## SiI2N(C(CH3)(NCH3))(CH3) adsorbed on the mixed Ni/Si-terminated NiSi(111) surface
rev-vdW-DF2 results
remark: this method missed its lab check; some starts fell apart, so it may be short-lived
formation energy (against CH4(g), NH3(g), SiH4(g), HI(g) and H2(g)): -0.08 eV

## Rh in Fm-3m, Cu on Rh's site next to a vacancy of Rh, in the lowest form on its migration path
DFT-PBEsol results
remark: a rival form or path lies close; this method missed its lab check
lowest principal value of the elastic dipole (positive if it expands the crystal): -11.7 eV
middle principal value of the elastic dipole (positive if it expands the crystal): -11.3 eV
highest principal value of the elastic dipole (positive if it expands the crystal): -10.5 eV

## aminated monoclinic HfO2(001) with 3.8 × 10¹⁴ cm⁻² bridging NH2 and 3.8 × 10¹⁴ cm⁻² bridging OH, surface N atom (bonded to 3 H and Hf; donating an H bond to O; 0.9 Å above the adsorbate-free surface's top heavy atom) beside reacted acetylacetone (enol) (split into C5H7O2 (on Hf) and H (on N)), surface coverage 0.95 nm⁻²
PBEsol ΔSCF on r²SCAN+rVV10 geometries results
remark: its lab check passed, but had no case like this; the surface is metastable, as it has a lower form; other products may be lower
core-level N 1s binding energy (from the vacuum level of the adsorbate-free surface, calibrated to one measured line): 404.88 eV

## reaction of adsorbed C6H6 with adsorbed O to form adsorbed cyclic CCHCHCHCHCH and adsorbed OH on Ru(0001)
rev-vdW-DF2 results
remark: this method missed its lab check
activation barrier from the separately adsorbed reactants: 1.84 eV